Simulation summary

C2 Nb1 Si1 (P63mc) was studied in DFT (PBEsol), where its density of states N(E) averaged over approximately EF ± 0.2 eV equals 0.417 states/eV per atom, its Hill-averaged shear modulus GH equals 93.86 GPa, its VRH-averaged elastic modulus E equals 243.6 GPa, its elastic constant C11 equals 373.3 GPa, its elastic constant C12 equals 117.7 GPa and its elastic constant C13 equals 123.0 GPa. Within DFT (PBE), Hf2 Mo1 N4 Zr1 (P3m1) (at p = 5 GPa) is found to have a density of states N(E) averaged over approximately EF ± 0.2 eV of 0.382 states/eV per atom. Within DFT (PBEsol), Ga2 Mg1 Sc2 (P4/mbm) ((001)-plane biaxial strain: +0.5%) is found to have a density of states N(E) averaged over approximately EF ± 0.2 eV of 0.740 states/eV per atom, a strain-induced change in total energy of 0.115 meV atom⁻¹ and a mean in-plane stress σ∥ (positive = tensile) of 0.301 GPa. titanium nitride was studied in r2SCAN meta-GGA, where its density of states N(E) averaged over approximately EF ± 0.2 eV equals 0.409 states/eV per atom and its mean magnitude of the group velocity on the Fermi surface equals 7.292 10⁵ m/s. C2 Si1 W1 (P3m1) (+4.5% [11-20]/[1-100] shear strain) was studied in DFT (PBEsol), where its density of states N(E) averaged over approximately EF ± 0.2 eV equals 0.380 states/eV per atom, its strain-induced change in total energy equals 8.250 meV atom⁻¹ and its shear component of the stress tensor equals 5.280 GPa. MnZnO2 (P3m1) (-3% biaxial strain in the (0001) plane) was studied in DFT (PBEsol), where its density of states N(E) averaged over approximately EF ± 0.2 eV equals 0.090 states/eV per atom, its spin polarisation in the vicinity of the Fermi level equals 76.44 %, its largest local magnetic moment (spin contribution) equals 4.310 Bohr magnetons, its strain-induced change in total energy equals 11.90 meV atom⁻¹ and its mean in-plane stress σ∥ (positive = tensile) equals -5.034 GPa. alpha-zirconium (P63/mmc) was studied in r2SCAN meta-GGA, where its density of states N(E) averaged over approximately EF ± 0.2 eV equals 0.849 states/eV per atom and its mean magnitude of the group velocity on the Fermi surface equals 3.761 10⁵ m/s. Mo1 N2 Ta1 (P-6m2) was studied in DFT-LDA, where its density of states N(E) averaged over approximately EF ± 0.2 eV equals 0.547 states/eV per atom and its mean magnitude of the group velocity on the Fermi surface equals 3.382 10⁵ m/s. Within r2SCAN meta-GGA, Co3 Pd1 (C2/m) (spin-restricted) is found to have a density of states N(E) averaged over approximately EF ± 0.2 eV of 2.241 states/eV per atom and a mean magnitude of the group velocity on the Fermi surface of 2.076 10⁵ m/s. gold ((001)-plane biaxial strain: +1.6%) was studied in revPBE, where its density of states N(E) averaged over approximately EF ± 0.2 eV equals 0.285 states/eV per atom, its mean magnitude of the group velocity on the Fermi surface equals 13.63 10⁵ m/s, its strain-induced change in total energy equals -0.239 meV atom⁻¹ and its mean in-plane stress σ∥ (positive = tensile) equals 0.349 GPa. Within DFT (PBEsol), Mg1 Si3 (P-6m2) (remark: doubtful: it relaxed to a cell whose proportions differ from the given one's by over 8%) is found to have a density of states N(E) averaged over approximately EF ± 0.2 eV of 0.363 states/eV per atom and a mean magnitude of the group velocity on the Fermi surface of 11.90 10⁵ m/s. Within r2SCAN meta-GGA, beta-NiZn (Pm-3m) is found to have a density of states N(E) averaged over approximately EF ± 0.2 eV of 0.562 states/eV per atom and a mean magnitude of the group velocity on the Fermi surface of 4.760 10⁵ m/s. iridium was studied in DFT (PBEsol), where its density of states N(E) averaged over approximately EF ± 0.2 eV equals 0.891 states/eV per atom and its mean magnitude of the group velocity on the Fermi surface equals 8.081 10⁵ m/s. Ga1 In1 N1 Sb1 (Pmc21) (under uniaxial strain of +2% in the [001] direction) was studied in r2SCAN meta-GGA, where its density of states N(E) averaged over approximately EF ± 0.2 eV equals 0.098 states/eV per atom, its strain-induced change in total energy equals 3.406 meV atom⁻¹ and its uniaxial stress (+ tensile, − compressive) equals 2.596 GPa. Li2Mg (Cmcm) (on the lattice of Li2In) was studied in PW91, where its density of states N(E) averaged over approximately EF ± 0.2 eV equals 0.466 states/eV per atom. Within r2SCAN meta-GGA, Ag3SeS2 (P4/mmm) is found to have a density of states N(E) averaged over approximately EF ± 0.2 eV of 0.559 states/eV per atom. Within GFN1-xTB (tight binding), Nb1 S1 Se1 (R3m) is found to have a density of states N(E) averaged over approximately EF ± 0.2 eV of 1.437 states/eV per atom and a mean magnitude of the group velocity on the Fermi surface of 1.214 10⁵ m/s. Within DFT (PBEsol), Fe2 Hf1 (Fd-3m) (spin-restricted) is found to have a density of states N(E) averaged over approximately EF ± 0.2 eV of 1.653 states/eV per atom and an energy relative to the ferromagnetically initialized state of 109.7 meV per Fe atom. Within rev-vdW-DF2, As2 Br2 Pt1 Ta1 (Pm) (under uniaxial strain of +1% in the [010] direction) is found to have a density of states N(E) averaged over approximately EF ± 0.2 eV of 0.389 states/eV per atom. Within r2SCAN meta-GGA, Fe3CoNi2 (P4/mmm) (+2% biaxial strain in the (001) plane) is found to have a density of states N(E) averaged over approximately EF ± 0.2 eV of 0.806 states/eV per atom, a spin polarisation in the vicinity of the Fermi level of -66.05 % and a largest local magnetic moment (spin contribution) of 2.971 Bohr magnetons. CoCu (P-6m2) was studied in DFT-LDA, where its density of states N(E) averaged over approximately EF ± 0.2 eV equals 1.189 states/eV per atom, its mean magnitude of the group velocity on the Fermi surface equals 2.815 10⁵ m/s, its spin polarisation in the vicinity of the Fermi level equals -68.67 % and its largest local magnetic moment (spin contribution) equals 1.516 Bohr magnetons. Within AM05+SOC, MoRu2Al (Fm-3m) (on the lattice of NbRu2Al) is found to have a density of states N(E) averaged over approximately EF ± 0.2 eV of 0.968 states/eV per atom and a mean magnitude of the group velocity on the Fermi surface of 2.351 10⁵ m/s. Within r2SCAN+D3(BJ), GaAlPSb (R3m) (remark: doubtful) is found to have a density of states N(E) averaged over approximately EF ± 0.2 eV of 0.016 states/eV per atom. Within DFT (PBEsol), a free-standing 2D crystal of Br3 Cl1 Fe1 Mg1 (ΔL/L0 = +4% along the in-plane direction orthogonal to a shortest lattice vector, other dimensions clamped) is found to have a density of states N(E) averaged over approximately EF ± 0.2 eV of 0.659 states/eV per atom, a spin polarisation in the vicinity of the Fermi level of -100 %, a largest local magnetic moment (spin contribution) of 3.464 Bohr magnetons, a strain-induced change in total energy of 6.620 meV atom⁻¹ and a 2D uniaxial stress σ (positive in tension) of 1.359 N/m. Cu1 Ru1 Ta1 Ti1 (F-43m) (at p = 2 GPa) was studied in optB88-vdW, where its density of states N(E) averaged over approximately EF ± 0.2 eV equals 0.817 states/eV per atom and its mean magnitude of the group velocity on the Fermi surface equals 2.683 10⁵ m/s. Within LDA (VWN), Gd1 Lu1 Te2 (R-3m) (remark: doubtful) is found to have a density of states N(E) averaged over approximately EF ± 0.2 eV of 1.110 states/eV per atom and a spin polarisation in the vicinity of the Fermi level of -54.98 %. B2 MgLa (Pm-3m) was studied in optB88-vdW, where its density of states N(E) averaged over approximately EF ± 0.2 eV equals 0.989 states/eV per atom, its mean magnitude of the group velocity on the Fermi surface equals 3.772 10⁵ m/s, its Hill-averaged shear modulus GH equals 21.40 GPa, its polycrystalline transverse sound velocity equals 2.201 km s⁻¹ and its Debye temperature from elastic wave velocities equals 232.3 K. Co2 Zr1 (Fd-3m) ((001)-plane biaxial strain: +0.5%) was studied in DFT-LDA, where its density of states N(E) averaged over approximately EF ± 0.2 eV equals 1.249 states/eV per atom. Within r2SCAN+SOC, SnGe (F-43m) (remark: doubtful) is found to have a density of states N(E) averaged over approximately EF ± 0.2 eV of 0.016 states/eV per atom. Ge1 Ti3 (Pm-3n) was studied in DFT (PBEsol), where its density of states N(E) averaged over approximately EF ± 0.2 eV equals 1.496 states/eV per atom. ordered GaAs0.5Sb0.5 (R3m) (with the lattice vectors of Ga2PSb) was studied in DFT (PBEsol), where its density of states N(E) averaged over approximately EF ± 0.2 eV equals 0.025 states/eV per atom. C3 Ge1 Si4 (P-43m) (under uniaxial strain of +1% in the [111] direction) was studied in DFT (PBEsol) (remark: doubtful), where its density of states N(E) averaged over approximately EF ± 0.2 eV equals 0.114 states/eV per atom.